PBEsol predicts that orthorhombic ordered AlAs0.6Sb0.4 [Imm2] has a polycrystalline longitudinal sound velocity of 5.249 km s⁻¹, a transverse sound velocity vt of the polycrystalline aggregate of 2.951 km s⁻¹ and a θD from elastic constants of 333.4 K. PET-MAD-S 1.6 (machine-learned potential) predicts that spinel ZnSc2O4 has a polycrystalline longitudinal sound velocity of 7.835 km s⁻¹, a transverse sound velocity vt of the polycrystalline aggregate of 4.269 km s⁻¹ and a θD from elastic constants of 622.0 K. HSE06 predicts that cubic TiPdCoGa [F-43m] (remark: doubtful: the cell is unstable against strain in DFT) has a polycrystalline longitudinal sound velocity of 5.587 km s⁻¹, a transverse sound velocity vt of the polycrystalline aggregate of 2.977 km s⁻¹ and a θD from elastic constants of 410.7 K. EAM (force field) predicts that AlPtCu4 [F-43m] has a polycrystalline longitudinal sound velocity of 4.520 km s⁻¹, a transverse sound velocity vt of the polycrystalline aggregate of 2.358 km s⁻¹ and a θD from elastic constants of 335.1 K.